Computed values

| Compound | Space group | Case | Theory | Remark | Result |
|---|---|---|---|---|---|
| intermetallic Hf3Rh2In3 | P31m | Zn(In), 1 of 18 replaced | GGA-PBEsol | - | electronic density of states near the Fermi level (within about 0.4 eV) 0.474 states/eV per atom |
| AsNbO4 | Pc | Cl(O) (site 3 of 4), 1 of 16 replaced | r²SCAN+D3(BJ)-ATM | doubtful | calculated largest eigenvalue gap in the neighborhood of the Fermi level 1.825 eV |
| NbSn2PtTe4Se4 | P2/m | - | rev-vdW-DF2 | - | electronic density of states near the Fermi level (within about 0.4 eV) 0.566 states/eV per atom |
| thortveitite (scandium disilicate) | - | Ir(Si), 1 of 8 replaced | optB86b-vdW | - | net spin magnetic moment per cell 1 Bohr magnetons; maximum local spin moment 0.575 Bohr magnetons |
| beta-FeB | Pnma | (001) surface, 7.9 Å film | PET-OMat-S (machine-learned potential) | - | surface energy σ 2.84 J/m^2 |
| AuAsO4 | I-4 | - | GGA-PBEsol | - | modulus of rigidity (Hill average) 33.07 GPa; aggregate Young's modulus Y (VRH) 81.73 GPa; C11 176.6 GPa; C12 -34.19 GPa; C13 37.33 GPa |
| In6AlP5Sb2 | R3m | S(P) (site 2 of 5), 5% S-doped | r²SCAN | - | unit-cell edge length a 4.276 angstrom; cell parameter along the c axis 73.28 angstrom; volume change per atom 0.548 % |
| AgCu2SbS4 | I-42m | neutral V(Ag), 32-atom host supercell, chemical potentials taken from the elemental phases | r²SCAN | - | formation energy E_f 0.58 eV |
| MgScZnIn | F-43m | (110) surface, 7.2 Å film | HISS | - | electron work function 4.14 eV |
| Hf3TiS2Se6 | P3m1 | - | r²SCAN+D3(BJ) | - | unit-cell edge length a 3.676 angstrom; cell parameter along the c axis 24.29 angstrom |
| Hg7STe6 | I-4m2 | Au(Hg) (site 4 of 4), 1 of 14 replaced | HSE | doubtful | net spin magnetic moment per cell 0.000 Bohr magnetons; maximum local spin moment 0.000 Bohr magnetons |
| YRhAuAg | Pmmm | - | r²SCAN | - | unit-cell edge length a 3.997 angstrom; cell parameter along the b axis 4.107 angstrom; cell parameter along the c axis 4.420 angstrom |